SrRh2O4 (Pmmn) was studied in r2SCAN, where its average Sr Bader charge equals 1.62 e, its average Rh Bader charge equals 1.30 e and its average O Bader charge equals -1.06 e.
Within r2SCAN, RhGa6 (C2/c) is found to have an interband imaginary permittivity ε″ at 0.5 eV of 114, an interband imaginary permittivity ε″ at 0.75 eV of 76, an interband imaginary permittivity ε″ at 1 eV of 55, an interband imaginary permittivity ε″ at 1.25 eV of 50, an interband imaginary permittivity ε″ at 1.5 eV of 45 and an interband imaginary permittivity ε″ at 2 eV of 35.
BaRhPd2In4 (R-3m) was studied in r2SCAN, where its NN Pd–In separation equals 2.77 angstrom, its NN Rh–In separation equals 2.79 angstrom and its NN Ba–In separation equals 3.55 angstrom.
Within r2SCAN, Ca2NiAuN (P4/mmm) is found to have a stiffness matrix element C11 of 143 GPa, a stiffness matrix element C12 of 31.5 GPa, a stiffness matrix element C13 of 48.6 GPa, a stiffness matrix element C33 of 248 GPa, a stiffness matrix element C44 of 35.5 GPa and a stiffness matrix element C66 of 28.7 GPa.
Within r²SCAN+U, NiSn3F9 (Cc) is found to have an energy offset ΔE to the next same-spin valence band of 0.57 eV.
Within r2SCAN, Hf3Ti2Sn3 (P6_3/mcm) is found to have an unscreened Drude ħω_p of 2.29 eV, a smallest principal Drude plasma energy ħω_p of 1.99 eV, an energy of the lowest plasmon mode of 16.26 eV, an absorptance averaged over the solar spectrum in the opaque limit of 48 %, a visible light transmittance of a 10 nm film of 21 % and a width of the photon-energy range with hyperbolic dispersion of 0.00 eV.
Bi3ScS6 (P2_1/m) was studied in r²SCAN+rVV10 shifted to the HSE06 gap, where its long-wavelength index of refraction equals 3.26, its ε∞ equals 10.6, its RI at 589 nm equals 3.87, its double refraction at long wavelengths equals 0.102, its birefringence value (Δn) at λ = 589 nm equals 0.312 and its direct-transition absorption onset at α = 1 × 10⁴ cm⁻¹ equals 1.96 eV.
YRh4Ga6 (P-6m2) was studied in r2SCAN, where its NN Rh–Ga separation equals 2.51 angstrom and its NN Y–Ga separation equals 3.12 angstrom.
Within r2SCAN, YSc5Al6 (Immm) is found to have an average Y Bader charge of 1.26 e, an average Sc Bader charge of 1.29 e and an average Al Bader charge of -1.28 e.
Within HSE06, KBa3TaO6 (R-3c) is found to have a theoretical direct gap Eg^dir of 5.04 eV, a theoretical E_gap with SO coupling of 5.00 eV and a theoretical minimum vertical band gap in the presence of SOC of 5.04 eV.
Ba2CuF7 (C2/c) was studied in r2SCAN, where its effective hole mass along a direction tilted 13° from the normal to the b–c plane equals 15 m0, its hole effective mass along the b axis equals 23 m0 and its hole effective mass mh* at 13° from [001] equals 43 m0.
Mn5Co6Ga (Cmmm) was studied in r2SCAN, where its Mn 3d PDOS at EF (states/eV/Mn atom) equals 0.57, its Co 3d PDOS at EF (states/eV/Co atom) equals 0.57, its Ga 4s PDOS at EF (states/eV/Ga atom) equals 0.023 and its Ga 4p PDOS at EF (states/eV/Ga atom) equals 0.15.
Within HSE06, BaLaNiO4 (I4mm) is found to have a max abs(m) in Ni atomic spheres of 1.25 μ_B.
magnesium plumbide (Pnma) was studied in r2SCAN, where its Pb 6s electron count per atom (filled states) equals 1.8, its normalized first moment of the occupied Pb 6s projected density of states about EF equals -9.14 eV, its Pb 6p electron count per atom (filled states) equals 4.4 and its normalized first moment of the occupied Pb 6p projected density of states about EF equals -2.49 eV.
Fr3Sb2Cl9 (P-3m1) was studied in r²SCAN+rVV10, where its me* equals 0.88 m0.
CsNaPtAs2 (Cmcm) was studied in r²SCAN+rVV10, where its energy above the convex hull equals 38 meV per atom, its cohesive energy (E_coh) equals 3.43 eV per atom, its theoretical density equals 6.25 g/cm³ and its DFT+SOC formation energy equals -0.582 eV per atom.
Within r2SCAN, Ni7Cu3 (C2/m) is found to have a magnetic moment of 0.40 Bohr magnetons per atom. In the lab, Cu0.3Ni0.7 (alloy) shows a saturation moment per atom of 0.17 μB (150 K, 23.4 nm thick film, at 4.5 kOe, polarized neutron reflectometry).
Within r²SCAN+rVV10, (H3O)TcO4 (P1) is found to have an electron effective mass mn* (density of states) of 4.7 m0, an effective density of states for electrons at room temperature of 2.5e+20 per cm³, an E_CB2 − E_CB1 of 0.02 eV, a hole effective mass mh* of 6.0 m0, a hole DOS effective mass of 6.2 m0 and an effective density of states at the valence band edge at room temperature of 3.8e+20 per cm³.
CsSrBiBr6 (P312) was studied in r²SCAN+rVV10, where its effective mass of electrons in the (001) plane equals 1.2 m0 and its conduction-band effective mass along c equals 0.82 m0.
Eu3In2O7 (Cmc2_1) was studied in r2SCAN, where its Eu 5d electron count per atom (filled states) equals 1.1, its normalized first moment of the occupied Eu 5d projected density of states about EF equals -3.75 eV, its Eu 4f electron count per atom (filled states) equals 6.4, its normalized first moment of the occupied Eu 4f projected density of states about EF equals -0.92 eV, its In 5s electron count per atom (filled states) equals 0.5 and its normalized first moment of the occupied In 5s projected density of states about EF equals -6.27 eV.
Within r²SCAN+rVV10, BaBi2O4 (C2/m) is found to have a hole effective mass along the b axis of 1.2 m0, an effective mass of holes at 9° to the a-axis of 3.2 m0 and a hole eff. mass (9° from ab-plane normal) of 5.0 m0.
Mg2PdF8 (C2/m) was studied in r2SCAN, where its average volume of magnesium atoms by Bader partitioning equals 4.6 Å3, its average volume of palladium atoms by Bader partitioning equals 10.4 Å3 and its average volume of fluorine atoms by Bader partitioning equals 13.5 Å3.
Within r2SCAN, La3Zn2Ga9 (Immm) is found to have an average La Bader charge of 1.36 e, an average Zn Bader charge of -0.19 e and an average Ga Bader charge of -0.41 e.
TiTa3Ir4 (P4/mmm) was studied in r2SCAN, where its compression modulus equals 285 GPa.